Computed values

When the (100) facet of Fe2Pd8Ag (C2/m, monoclinic) (6.6 Å film) is calculated with EAM (force field), the specific surface energy is 1.9 J/m^2. When the (10-10) facet of Tl2MnGeCl6 (R-3, rhombohedral) (8.3 Å film) is calculated with DFT-HSE06 (remark: not the ground state; doubtful: it includes the strain energy of another functional's geometry), the specific surface energy is 0.0 J/m^2. We ran MS1 on the (010) surface of GaAlNSb (Cc) (11.2 Å film) (remark: doubtful: it includes the strain energy of another functional's geometry) and found that its specific surface energy is 0.6 J/m^2. When the (11-20) surface of HfPo (P63/mmc) (3.7 Å film) is calculated with DFT-PBEsol, the specific surface energy is 0.8 J/m^2.